Simulation summary

When a (100)-oriented tetragonal Ta-Ir compound TaIr surface in I4$_{1}$/amd (9.7-Å-thick slab) is calculated with mBEEF, the calculated band-gap energy is 0.00 eV.
When orthorhombic CoTeO$_{3}$ (cobalt tellurite) in Pnma is calculated with PBEsol+DMFT (remark: not the ground state), the calculated band-gap energy is 3.99 eV.
When perovskite YGaO3 in Pnma is calculated with SCAN0, the calculated band-gap energy is 6.96 eV.
We ran HISS on a (10-10) slab of La-Sc-Pd-Ga compound LaScPd$_{2}$Ga$_{2}$ (approx. thickness 12 Å, Zn instead of the outermost Ga) and found that its calculated band-gap energy is 0.00 eV.
We ran HSE12 on hexagonal Zn$_{3}$SeTe$_{2}$ in P6$_{3}$mc and found that its calculated band-gap energy is 1.82 eV.
When a (110)-oriented cubic Mg-Ti-Zn compound MgTiZn$_{2}$ surface in Fm-3m (6.7-Å-thick slab) is calculated with DFT-HSE06, the calculated band-gap energy is 0.00 eV.
We ran HISS on the (010) surface of Li2S in Pnma (3.8 Å film) and found that its calculated band-gap energy is 3.87 eV.
When a (111)-oriented antifluorite dimagnesium carbide surface (9.4-Å-thick slab) is calculated with DFT-r2SCAN, the calculated band-gap energy is 0.87 eV.